Simulation summary

(Bi, Na) co-doped BaTiO<sub>3</sub> perovskite (1 Bi and 1 Na on Ba sites per 8 f.u.), zero-stress geometry with Cm symmetry, lowest-energy atomic arrangement found, axes chosen so that a<sub>pc</sub> ≤ b<sub>pc</sub> ≤ c<sub>pc</sub>
functional: DFT-PBEsol
remark: not checked against measurements; functionals give different space groups; includes local shifts around the defects
mean polar off-centring of titanium along the a axis: 0.012 Å
mean Ti polar displacement ⟨u<sub>b</sub>⟩: 0.012 Å
mean Ti polar displacement ⟨u<sub>c</sub>⟩: 0.217 Å

anatase-phase TiO<sub>2</sub> with 1 B substituted for Ti and 1 H inserted interstitially in a cell of 16 formula units, stress-free P1 structure, lowest-energy arrangement identified, parent anatase axes, a ≤ b
functional: DFT (LDA)
remark: not checked against measurements; includes local shifts around the defects
mean polar off-centring of titanium along the a axis: 0.006 Å
mean Ti polar displacement ⟨u<sub>b</sub>⟩: 0.010 Å
mean Ti polar displacement ⟨u<sub>c</sub>⟩: 0.009 Å
ionic polarization calculated from formal charges: 13.4 μC/cm²

rutile TiO<sub>2</sub> with 4 Ti replaced by V, plus 1 Ti vacancy, per 12 formula units, lowest-energy configuration found, relaxed to zero stress, space group P1, parent rutile axes with a ≤ b
functional: DFT (LDA)
remark: not checked against measurements; undoped rutile TiO2 comes out much too soft; includes local shifts around the defects
mean polar off-centring of titanium along the a axis: 0.009 Å
mean Ti polar displacement ⟨u<sub>b</sub>⟩: 0.057 Å
mean Ti polar displacement ⟨u<sub>c</sub>⟩: 0.032 Å

perovskite SrTiO3 with 2 Pb for Sr in 8 formula units, one quasi-random cell, stress-free, space group Pm, pseudocubic axes a ≤ b ≤ c
functional: DFT-PBEsol
remark: not checked against measurements; its symmetry isn't settled; omits the quantum motion that keeps real SrTiO3 non-polar; includes local shifts around the defects
mean polar off-centring of titanium along the a axis: 0.000 Å
mean Ti polar displacement ⟨u<sub>b</sub>⟩: 0.091 Å
mean Ti polar displacement ⟨u<sub>c</sub>⟩: 0.097 Å

perovskite SrTiO<sub>3</sub> with 4 Sr replaced by Ca and 4 Ti by Hf in a supercell of 8 formula units, stress-free P1 structure, one SQS configuration, axes of the pseudocubic cell with a ≤ b ≤ c
functional: DFT-PBEsol
remark: not checked against measurements; the perovskite cell's tilts and polarity may come from its cation order; omits the quantum motion that keeps real SrTiO3 non-polar; includes local shifts around the defects
mean polar off-centring of titanium along the a axis: 0.029 Å
mean Ti polar displacement ⟨u<sub>b</sub>⟩: 0.086 Å
mean Ti polar displacement ⟨u<sub>c</sub>⟩: 0.038 Å

TiO<sub>2</sub> in the anatase structure with 1 interstitial B accompanying 3 B-for-Ti substitution per 12 formula units, stress-free P1 structure, lowest-energy arrangement identified, parent anatase axes, a ≤ b
functional: DFT (LDA)
remark: not checked against measurements; includes local shifts around the defects
mean polar off-centring of titanium along the a axis: 0.121 Å
mean Ti polar displacement ⟨u<sub>b</sub>⟩: 0.010 Å
mean Ti polar displacement ⟨u<sub>c</sub>⟩: 0.072 Å
ionic polarization calculated from formal charges: 21.6 μC/cm²

perovskite BaTiO3 with 1 Mg for Ti and 1 O vacancy in 8 formula units, lowest arrangement found, stress-free, space group Cm, pseudocubic axes a ≤ b ≤ c
functional: r²SCAN+rVV10
remark: not checked against measurements; includes local shifts around the defects
mean polar off-centring of titanium along the a axis: 0.057 Å
mean Ti polar displacement ⟨u<sub>b</sub>⟩: 0.057 Å
mean Ti polar displacement ⟨u<sub>c</sub>⟩: 0.078 Å

Pb-substituted rutile TiO<sub>2</sub> with interstitial hydrogen (16-f.u. supercell, 1 Pb_Ti, 2 H_i), lowest-energy configuration found, relaxed to zero stress, space group P1, parent rutile axes with a ≤ b
functional: DFT (LDA)
remark: not checked against measurements; the rutile cell can't hold a distortion that may lower it; undoped rutile TiO2 comes out much too soft; includes local shifts around the defects
mean polar off-centring of titanium along the a axis: 0.000 Å
mean Ti polar displacement ⟨u<sub>b</sub>⟩: 0.024 Å
mean Ti polar displacement ⟨u<sub>c</sub>⟩: 0.002 Å
ionic polarization calculated from formal charges: 5.3 μC/cm²

Ba-alloyed RP Sr<sub>4</sub>Ti<sub>3</sub>O<sub>10</sub> (4 Sr → Ba per 2 f.u.), lowest arrangement found, stress-free, space group Fmm2, the ideal Ruddlesden-Popper cell's axes a ≤ b
functional: r²SCAN+rVV10
remark: not checked against measurements; functionals disagree on whether it's polar; includes local shifts around the defects
mean polar off-centring of titanium along the a axis: 0.049 Å
mean Ti polar displacement ⟨u<sub>b</sub>⟩: 0.049 Å
mean Ti polar displacement ⟨u<sub>c</sub>⟩: 0.000 Å

rutile TiO2 with 1 La for Ti and 1 Sb for Ti in 16 formula units, lowest arrangement found, stress-free, space group P1, the ideal rutile cell's axes a ≤ b
functional: DFT (LDA)
remark: not checked against measurements; the rutile cell is partly reconstructed; the rutile cell can't hold a distortion that may lower it; undoped rutile TiO2 comes out much too soft; includes local shifts around the defects
mean polar off-centring of titanium along the a axis: 0.050 Å
mean Ti polar displacement ⟨u<sub>b</sub>⟩: 0.005 Å
mean Ti polar displacement ⟨u<sub>c</sub>⟩: 0.015 Å

SrTiO<sub>3</sub> perovskite (2 Er_Ti + 1 O vacancy per 8 f.u.), most stable configuration found, fully relaxed, P1 symmetry, pseudocubic a ≤ b ≤ c
functional: DFT (LDA)
remark: not checked against measurements; omits the quantum motion that keeps real SrTiO3 non-polar; includes local shifts around the defects
mean polar off-centring of titanium along the a axis: 0.017 Å
mean Ti polar displacement ⟨u<sub>b</sub>⟩: 0.056 Å
mean Ti polar displacement ⟨u<sub>c</sub>⟩: 0.076 Å

(001)-oriented SrTiO<sub>3</sub>/SrZrO<sub>3</sub> perovskite superlattice, 3/1 cation-layer sequence, fully relaxed, Pc symmetry, pseudocubic axes ordered a ≤ b
functional: r²SCAN+rVV10
remark: not checked against measurements; its symmetry isn't settled; omits the quantum motion that keeps real SrTiO3 non-polar
mean polar off-centring of titanium along the a axis: 0.083 Å
mean Ti polar displacement ⟨u<sub>b</sub>⟩: 0.083 Å
mean Ti polar displacement ⟨u<sub>c</sub>⟩: 0.005 Å

rutile-type TiO<sub>2</sub> with 1 Lu on the Ti sublattice and 1 F on the O sublattice per 16-formula-unit cell, space group Cm, lowest-energy configuration sampled, fully relaxed at zero pressure, a ≤ b in the parent rutile frame
functional: DFT (LDA)
remark: not checked against measurements; the rutile cell can't hold a distortion that may lower it; undoped rutile TiO2 comes out much too soft; includes local shifts around the defects
mean polar off-centring of titanium along the a axis: 0.006 Å
mean Ti polar displacement ⟨u<sub>b</sub>⟩: 0.006 Å
mean Ti polar displacement ⟨u<sub>c</sub>⟩: 0.011 Å

(Mg, W) co-doped BaTiO<sub>3</sub> perovskite (1 Mg and 1 W on Ti sites per 8 f.u.), zero-stress geometry with Cm symmetry, lowest-energy atomic arrangement found, axes chosen so that a<sub>pc</sub> ≤ b<sub>pc</sub> ≤ c<sub>pc</sub>
functional: DFT-PBEsol
remark: not checked against measurements; includes local shifts around the defects
mean polar off-centring of titanium along the a axis: 0.068 Å
mean Ti polar displacement ⟨u<sub>b</sub>⟩: 0.068 Å
mean Ti polar displacement ⟨u<sub>c</sub>⟩: 0.118 Å

rutile-type TiO<sub>2</sub> with 1 Bi on the Ti sublattice and 1 F on the O sublattice per 16-formula-unit cell, lowest-energy configuration found, relaxed to zero stress, space group P1, parent rutile axes with a ≤ b
functional: DFT-PBEsol
remark: not checked against measurements; the rutile cell can't hold a distortion that may lower it; functionals disagree on whether it's polar; undoped rutile TiO2 comes out much too soft; includes local shifts around the defects
mean polar off-centring of titanium along the a axis: 0.027 Å
mean Ti polar displacement ⟨u<sub>b</sub>⟩: 0.048 Å
mean Ti polar displacement ⟨u<sub>c</sub>⟩: 0.012 Å

perovskite SrTiO<sub>3</sub> with 1 Sr replaced by Ba and 1 Ti by Hf in a supercell of 8 formula units, one quasi-random cell, stress-free, space group R3, pseudocubic axes a ≤ b ≤ c
functional: DFT (LDA)
remark: not checked against measurements; omits the quantum motion that keeps real SrTiO3 non-polar; includes local shifts around the defects
mean polar off-centring of titanium along the a axis: 0.056 Å
mean Ti polar displacement ⟨u<sub>b</sub>⟩: 0.056 Å
mean Ti polar displacement ⟨u<sub>c</sub>⟩: 0.056 Å